Calculated properties

At the RPBE level, H₂O₂/RuAl(110), clean surface (coverage 1.00 per nm², reacted: split into 2 × OH (on Al and Ru), 1 O-O bond opened) (remark: the same calculation in r2SCAN+rVV10 missed its lab check; other products may be lower) shows a reactive adsorption energy E_ads vs. gas-phase adsorbate (more negative = stronger binding) of -4.04 eV.
At the r2SCAN meta-GGA level, an O atom (bonded to 3 In; 3.65 Å from the defect) at an O vacancy (charge +2; the missing O was bonded to 3 In; nearest metals In at 2.4 Å, In at 2.6 Å, In at 2.9 Å, Zn at 3.1 Å and In at 4.0 Å) in InGaZnO₄ in a low-density amorphous state at 4.75 g/cm³ (remark: not checked against measurements; a learned potential made the glass; without the cell's charged background, about 0.2 eV higher per unit of positive charge; with the core hole its sign may differ) shows an O 1s binding energy shift without final-state effects, relative to the O average in the defect-free film of 0.24 eV and an initial-state O 1s core-level binding energy shift relative to the same atom in the defect-free structure of 0.31 eV.
According to optB88-vdW//rev-vdW-DF2, the reaction CHCCC* → CHC* + C2* on Mo(321) (remark: the same calculation in rev-vdW-DF2 missed its lab check) has a transition-state energy relative to the adsorbed reactant of 0.37 eV.
At the RPBE//rev-vdW-DF2 level, MoF₄* → MoF₃* + F* on the Si-terminated Mo₃Si(110) surface (remark: a bond is so stretched that an adsorbate may be little more than its pieces) shows a transition-state energy relative to the adsorbed reactant of 0.16 eV.
At the PBEsol on r2SCAN+rVV10 geometries level, a free-standing (001) film of 2 cation layers cut from polar orthorhombic (Pca21) Hf0.5Zr0.5O2 (polar axis c, Hf and Zr in alternate planes, in-plane lattice relaxed, with areas as cut, bare, faces named by its polarization as cut) (remark: not checked against measurements; the film left that phase as it relaxed, and what it became depends on the search) shows a surface excess energy per unit area relative to the parent crystal, averaged over both sides of 0.742 J/m², an E − E(bulk monoclinic P21/c) of 668.0 meV per cation and a difference in vacuum energy level, positively poled face minus negatively poled face of 0.00 eV.
According to HSE06//r2SCAN+rVV10, β-Si3N4(0001) with 6.0 F and 6.0 NH per nm², after adsorbing 5.3 HF per nm² (1.50 nm² cell) (remark: a rebuilt layer, which a real surface needn't reach) has a valence band maximum of the slab's upper half relative to vacuum of -6.75 eV and a vacuum-referenced CBM projected on the upper half of the slab of -0.97 eV.
According to transition-state theory on r2SCAN+rVV10, the reaction O-SiMe3* + WF6 → O-WF5* + SiMe3F (inhibitor's displacement; following O-H* + SiMe3(NMe2) → O-SiMe3* + HNMe2; the grafted Si is bonded to one O of the surface) on α-cristobalite SiO2(101) with 4.9 single silanols per nm² (1.63 nm² cell) (remark: not checked against measurements; a higher saddle may lie on the way) has a log10 of the surface reaction rate constant in s⁻¹, starting from the adsorbed state, at 300 °C of -4.7 and a log10 of the surface reaction rate constant in s⁻¹, starting from the adsorbed state, at 400 °C of -2.6.
At the ωB97M-V//ωB97X-D3(BJ) level, gaseous In(NH2) (name: amidoindium) (remark: not checked against measurements) shows a VIE of 8.65 eV and an adiabatic IE of 7.90 eV.
According to scalar-relativistic MP2, an isolated pair of neutral C and Ta atoms (lowest electronic state found, relative to the separate atoms) (remark: not checked against measurements; lacks spin-orbit coupling, which matters here) has a pair potential V(r) at r = 1.4 Å of -2.216 eV and a pair potential V(r) at r = 1.5 Å of -4.519 eV.
According to r2SCAN meta-GGA, dysprosium-doped wurtzite AlN (4.17% of cation sites) (zero pressure, single Al₄₆Dy₂N₄₈ SQS realization, uniform (no nucleation or domain walls) switching through the layered hexagonal structure) (remark: the same calculation in r2SCAN+rVV10 missed its lab check; real films switch at far lower fields) has an intrinsic coercive field from max. dE/dP along the path, forward switching of 31.5 MV/cm and an intrinsic switching field from the maximum slope of the energy path, backward of 31.4 MV/cm.
According to ωB97M-V//r2SCAN+rVV10, the reaction RuCp2 → Ru(C5H5)* + C5H5* (RuCp2 = bis(cyclopentadienyl)ruthenium) on a-Al₂O₃ (7.2 OH/nm²) (supercell area of 1.11 nm²) (remark: not checked against measurements; one patch of a glass that a learned potential made; the slab has a lower form) has a ΔE, separated reactants → adsorbed products, annealed surface of 2.07 eV.
According to r2SCAN+rVV10, ferroelectric t-PbTiO₃(001) (P4mm) between (001)-oriented platinum plates with no voltage across them (25 cation planes thick, ending in TiO2, fcc Pt strained to fit the film, abrupt single-domain model) (remark: the same calculation in HSE06 missed its lab check) has an electron barrier Φ_e at the interface with negative bound polarization charge of 0.89 eV, a conduction-band offset from the electrode Fermi level (P toward the interface) of 0.45 eV, a hole barrier height for polarization directed away from the interface of 1.14 eV and a hole SBH at the interface on the head side of the polarization vector of 1.59 eV.